compound  symmetry  case  functional  remark  result
Ca$_6$MoWO$_{12}$  No. 148  under uniaxial strain of +1% in the [11-20] direction  PET-OMAD-S (machine-learned potential)  -  E$_{strained}$ − E$_{unstrained}$ 0.584 meV per atom; applied uniaxial stress (σ > 0 for tension) 1.397 GPa
Tl$_2$MnFCl$_3$  No. 71  -  DFT-LDA  not the ground state  maximum local spin moment 4.430 μ_B
TiW$_3$S$_4$Se$_4$  No. 156  -  rVV10  -  bulk modulus K 52 GPa
copper germanium telluride (Cu$_2$GeTe$_3$)  No. 44  under uniaxial strain of +1% in the [001] direction  MS1  -  theoretical E$_g$ 0.00 eV
Co$_3$Pd  No. 187  -  PET-OMat-S (machine-learned potential)  without LO-TO splitting  maximum zone-center phonon frequency (no LO-TO splitting) 279 cm⁻¹
V$_3$CrC$_4$  No. 123  -  HSE  -  DOS within ~0.2 eV of E$_F$ 0.447 states/eV per atom; G$_{VRH}$ 239.2 GPa; VRH-averaged elastic modulus E 585.1 GPa; c$_{11}$ 679.5 GPa; c$_{12}$ 210.0 GPa; c$_{13}$ 163.8 GPa
orthorhombic VFeAs2  Pmc21  spins up-up-down-down  DFT-LDA  -  DOS within ~0.4 eV of E$_F$ 0.937 states/eV per atom; maximum local spin moment 0.842 μ_B; total energy with respect to the ferromagnetically initialised state 21.14 meV per Fe atom
Ga$_7$P$_3$As$_3$Sb  No. 44  -  GGA-PBEsol  -  reciprocal of the direction-averaged inverse hole effective mass 0.126 m_e
Sr$_2$Pt$_3$Sb$_4$  No. 115  -  DFT-LDA  -  DOS within ~0.2 eV of E$_F$ 0.435 states/eV per atom
C$_2$H$_2$N$_2$S  No. 62  -  HSE06+D3(BJ)  -  theoretical E$_g$ 3.21 eV
IrAsTe  No. 29  under uniaxial strain of -1.5% in the [010] direction  r²SCAN  doubtful  reciprocal of the direction-averaged inverse hole effective mass 0.340 m_e
Li2CuAsS4  I-42m  -  HSE  -  theoretical E$_g$ 2.09 eV
Mg$_4$TiSnO$_8$  No. 2  (001) in-plane biaxial strain of -1.5%  HSE  -  theoretical smallest valence-to-conduction band gap at the same k-point 4.375 eV
Mg$_2$SnHg$_2$S$_5$  No. 160  -  HSE  -  theoretical E$_g$ 0.00 eV
delafossite RhPdO$_2$  -  -  SOGGA  -  mean atomic volume 11.7 Å³/atom
Ba$_2$AuCuBi$_2$  No. 187  at p = 6 GPa  SevenNet-l3i5 (machine-learned potential)  -  mean atomic volume 28.9 Å³/atom